DFT results

According to DFT-PBEsol, Al2GaN3 (Cm) (ordered Cm structure with 39% unlike-atom pairs) has an energy relative to the Cm order with 44% unlike pairs of 0.361 meV/atom.
According to WC, ordered CdS0.5Se0.5 (Cm) (ordered Cm structure with 56% unlike-atom pairs) has an energy relative to the Cm order with 44% unlike pairs of -1.918 meV/atom.